r²SCAN+U gives LaFeO4 (Cmc21, No. 36) an energy of formation of -2.23 eV/atom.

r2SCAN meta-GGA gives Ag2InGaTe4 (I-4) an energy of formation of -0.36 eV/atom.

r2SCAN meta-GGA predicts that MnGa4 (Im-3m, No. 229) has an energy of formation of -0.14 eV/atom.

r2SCAN meta-GGA predicts that HoAl2 (Fd-3m) has an energy of formation of -0.58 eV/atom.

r2SCAN meta-GGA gives KCu4S3 (P4/mmm, No. 123) (nonmagnetic calculation) an energy of formation of -0.52 eV/atom.

DFT (PBE) gives Ca2Hf5O12 (P-1, No. 2) an energy of formation of -3.37 eV/atom.

r2SCAN meta-GGA gives KCoFeO4 (Cc, No. 9) an energy of formation of -1.52 eV/atom.

r2SCAN meta-GGA predicts that Na2Rh3PdB4 (C2) has an energy of formation of -0.30 eV/atom.